DFT results

gaseous IO, name: iodine monoxide
functional: binary-encounter-Bethe (BEB) theory on Hartree-Fock orbitals with an ωB97M-V threshold
remark: not checked against measurements
peak total electron-impact ionization cross section: 5.92 Å²
electron energy at the peak of the ionization cross section: 68 eV

gaseous NS, name: nitrogen monosulfide
functional: binary-encounter-Bethe (BEB) theory on Hartree-Fock orbitals with an ωB97M-V threshold
remark: not checked against measurements
peak total electron-impact ionization cross section: 4.65 Å²
electron energy at the peak of the ionization cross section: 74 eV